| Compound | Space group | System | Functional | Remark | Result |
|---|---|---|---|---|---|
| SnGe3Si2N8 | Pm | Al substituting for Ge (site 2 of 3), 1 in 6 | PW91 | doubtful: the moment doesn't fit the electron count, so bands are partly filled on this k-mesh | calculated widest DOS gap near the Fermi level EF 2.230 eV; calculated occupied-unoccupied gap 0.000 eV |
| Sc2GaAlO6 | R3 | - | PBEsol | - | E_f -3.06 eV per atom |
| ordered Sn0.25Si1.25Ge0.5C | P3m1 | neutral Si vacancy (site 3 of 5), 36-atom simulation cell | GFN1-xTB (tight binding) | - | electronic density of states near the Fermi level (within about 0.4 eV) 0.109 states/eV per atom |
| ordered SnS1.25Se0.75 | P1 | substitutional I on the Se site (site 1 of 3), 1 out of 6 | PBE+D3 | doubtful: it includes the strain energy of another functional's geometry | substitution energy -0.21 eV |
| ordered Cd0.5Zn0.5Te | P3m1 | (11-20) slab, 9.0 Å slab | HSE06@PBE | - | calculated direct band gap 2.437 eV |
| Ta2W2Mo | Cm | - | PBEsol | - | electronic density of states near the Fermi level (within about 0.2 eV) 0.504 states/eV per atom |
| ordered NbAs0.5P0.5 | Pc | (010) slab, 14.3 Å slab | WC | doubtful: it includes the strain energy of another functional's geometry | γ_surf 2.16 J/m² |
| YMn2O4 | C2/c | - | PBE | not the ground state | max. atomic spin moment ms 4.388 μB |
| CoNiSi2 | Pmn21 | - | r2SCAN | - | electronic density of states near the Fermi level (within about 0.2 eV) 0.294 states/eV per atom |
| chalcopyrite AgAlTe2 | - | - | PBE | - | effective mass of electrons 0.10 m_e |
| MoPBr | P63mc | sheet, 2 layers | PBE+D3(BJ) | - | mean nearest-neighbor separation 2.496 Å; thickness excluding van der Waals radii 9.640 Å; mean interlayer distance 6.222 Å |
| In3GaBr3 | Pm-3m | Ge substituting for Ga, 1 in 4 | LDA | doubtful | electronic density of states near the Fermi level (within about 0.4 eV) 0.267 states/eV per atom |
| Ge2BiSb3Te5Se3 | Cm | - | PBEsol | doubtful: the cell and its end members may not have kept one structure | mixing enthalpy with respect to Cm Ge2BiSb3Te8 and Cm Ge2BiSb3Se8 12.95 meV/atom |
| wurtzite-derived ZnSiN2 | - | (100) slab, 5.2 Å slab | LDA | - | E_vac − E_CBM 3.24 eV |
| TiSiO4 | Cmmm | (100) slab, 12.6 Å slab | PBE | - | E_vac − E_CBM 6.24 eV |
| Ti3CN2 | Immm | (010) slab, 8.5 Å slab | PBEsol | - | calculated Eg 0.00 eV |